Calculations on a (100) surface slab of Mg2Ru2Sn (thickness ≈ 10 Å, indices referred to the ordered cell) with PBEsol yield a calculated band gap of 0.00 eV.
With HSE06, we obtain for Cd2KMg6P6Rb (space group Fmm2) a calculated band gap of 1.85 eV.
With MGGAC, we obtain for the (100) surface of Ti5AlSn2 (space group I4/mcm) (10.5 Å film) a calculated band gap of 0.00 eV.
Calculations on the (10-10) surface of Ra2SrPo3 (space group P-3m1) (4.4 Å film) with HISS yield a calculated band gap of 0.75 eV.
Calculations on Au5Sc (10-10) (space group P-62m) (17.3 Å thick layer) with HISS yield a calculated band gap of 0.00 eV.
With HSE06, we obtain for a (100) surface slab of CuLaNiSi2 (around 8 Å in thickness, indices relative to the ordered structure's axes, outermost Cu exchanged for Zn) a calculated band gap of 0.00 eV.
With LDA, we obtain for FePt2 (001) (space group I41/amd) (23.0 Å thick layer) a calculated band gap of 0.00 eV.
Calculations on Ta2VSi2 (space group P4/mbm) with r2SCAN yield a calculated band gap of 0.00 eV.
With HSE06, we obtain for Hf6Ti2Zr (10-10) (space group P6/mmm) (16.8 Å thick layer) a calculated band gap of 0.00 eV.
Calculations on CoMnO4 (space group C2/m) with PBEsol+DMFT yield a calculated band gap of 0.00 eV.
With PBEsol, we obtain for AlAsIn3P2Sb (space group Ima2) (remark: doubtful: the gap is so narrow that the bands may be crossed or inverted) a calculated band gap of 0.04 eV.
With HSE06, we obtain for IrNb8 (110) (space group I4/mmm) (6.8 Å thick layer) a calculated band gap of 0.00 eV.
Calculations on AlFe2LaO6 (space group Imm2) with PBEsol yield a calculated band gap of 0.00 eV.
Calculations on AgCuW (100) (space group I4mm) (10.9 Å thick layer) with HSE06 yield a calculated band gap of 0.00 eV.
Calculations on a (100) surface slab of ScSnSr (around 7 Å in thickness, indices relative to the ordered structure's axes, outermost Sc exchanged for Zr) with HSE06 yield a calculated band gap of 0.00 eV.
With r2SCAN, we obtain for AgAu5 (100) (space group Cmmm) (12.4 Å thick layer) a calculated band gap of 0.00 eV.